DFT results

1. orthorhombic Ca3Nb3Ir6AlZn2 (F222): HSE (remark: doubtful: it includes the strain energy of another functional's geometry) ΔH_mix relative to CaNbIr2Al (I-4m2) and CaNbIr2Zn (I-4m2) -6.742 meV per atom